Simulation summary

[PBEsol ΔSCF on r²SCAN+rVV10 geometries] Mo(110)-(2×1) with 0.5 ML of O in threefold hollow sites, surface Mo atom (bonded to O, H and 10 Mo; 1.2 Å below the adsorbate-free surface's top heavy atom; one of 2 alike) beside reacted SiH3(NMe2) (split into C2H8NSi (on Mo and O) and H (on Mo)), adsorbate coverage of 0.89 per nm² (remark: its lab check passed, but had no case like this; other products may be lower): BE(Mo 3d5/2) relative to the Fermi edge with single-line experimental calibration = 227.98 eV, ΔBE(Mo 3d5/2) vs. the substrate peak = 0.08 eV